First-principles data

ordered Cd₀.₅Zn₀.₅O (R3m)
functional: DFT (LDA)
volume: 13.5 Å³/atom

W2MoS5Se, sheet
functional: HSE06@PBE
remark: doubtful
ionization energy: 5.95 eV

Mn₃Co₃Ga₂ intermetallic (R3̄m), (0001) biaxial strain, ε_∥ = +2.4%, ε_⊥ = 0
functional: MACE-MPA-0 (machine-learned potential)
energy relative to the unstrained cell: 14.53 meV/atom
mean in-plane stress, positive in tension: 7.386 GPa

TaWC₂ (tantalum tungsten carbide) (R3̄m), under uniaxial strain of +1.2% in the [0001] direction
functional: PET-OMat-S (machine-learned potential)
volume: 10.9 Å³/atom

AlScO₃ (aluminum scandium oxide) (C2/m)
functional: DFT-PBEsol
mean electron mass: 1.31 m_e

PtPdSi₂ (platinum palladium silicide) (Pmn2₁), +1.6% (100) biaxial strain
functional: DFT-PBE
volume: 15.5 Å³/atom

ordered Zn₀.₅Hg₀.₅Cl₂ (P4̄m2)
functional: PBE+D3(BJ)
calculated smallest direct gap: 2.269 eV

RhCo2 (P-3m1), -1% biaxial strain in the (0001) plane
functional: SevenNet-l3i5 (machine-learned potential)
energy relative to the unstrained cell: 2.366 meV/atom
mean in-plane stress, positive in tension: -3.404 GPa

SnPbSi (P3m1), on the lattice of SnGeSi
functional: DFT (r2SCAN)
density of states within about 0.4 eV of the Fermi level: 0.139 states/eV per atom

CsSnI2Br perovskite (P4/mmm)
functional: PET-MAD-S 1.6 (machine-learned potential)
bulk modulus: 17 GPa

ordered Sn₀.₂Ge₀.₈Se₀.₂Te₀.₈ (Cm)
functional: rVV10
remark: doubtful: it relaxed to a cell whose proportions differ from the given one's by over 8%
mean electron mass: 0.24 m_e

ReGa₂ intermetallic (P6₃/mmc)
functional: DFT-PBEsol
calculated band gap: 0.00 eV

VMoI₆ (vanadium molybdenum iodide) (P3̄1m)
functional: vdW-DF-cx
calculated band gap: 0.00 eV

MoO₃ (molybdenum oxide), 2D sheet, biaxial strain ε_∥ = -1.2%
functional: DFT-PBEsol
mean distance to the nearest neighbour: 1.758 Å
height between the outermost atoms: 6.364 Å
shortest distance from Mo to its first shell of neighbours: 1.672 Å
longest distance from Mo to its first shell of neighbours: 2.070 Å

Ru₃Co₅ intermetallic (Pmm2)
functional: DFT (LDA)
remark: doubtful
energy of formation: 0.10 eV/atom

ZnAl₂O₄ spinel (Fd3̄m), under uniaxial strain of -2.4% in the [001] direction
functional: hybrid DFT (HSE06)
calculated smallest direct gap: 5.734 eV

SnTa2CGe2 (I-4m2)
functional: DFT-PBEsol
energy of formation: 0.30 eV/atom

Li (Im-3m)
functional: DFT-PBEsol
density of states within about 0.2 eV of the Fermi level: 0.484 states/eV per atom
mean Fermi velocity: 8.342 10⁵ m/s
shear modulus (Hill average): 4.32 GPa
Young's modulus (Hill average): 11.72 GPa
elastic constant C11: 14.60 GPa
elastic constant C12: 12.99 GPa
lab value: shear modulus 4.24 GPa (bcc, 298 K), Young's modulus 11.7 GPa (bcc), C11 13.5 GPa (bcc, 298 K), C12 11.44 GPa (bcc, single crystal, 298 K)

WC-type NbN, (112̄0) biaxial strain, ε_∥ = +1.5%, ε_⊥ = 0
functional: revPBE+SOC
calculated band gap: 0.00 eV
lab value: unstrained NbN (phase not stated): band gap 0 eV (a metal, no gap)

SiGe5P8 (Pm)
functional: DFT (r2SCAN)
volume: 22.8 Å³/atom

BaCaVO4 (I4mm)
functional: DFT-PBE
net moment: 0.12 μB/atom

ordered In₀.₅Ga₀.₅AlO₃ (R3), R3-type order, 75% pairs of dissimilar atoms
functional: DFT (r2SCAN)
volume: 9.8 Å³/atom

Hf₂Ge₂TeO (P4mm)
functional: DFT-PBE
volume: 18.6 Å³/atom

Zn₄RhFeO₇ (zinc rhodium iron oxide) (P6₃/mmc)
functional: PBE+U
lattice constant a: 3.288 Å
lattice constant c: 33.08 Å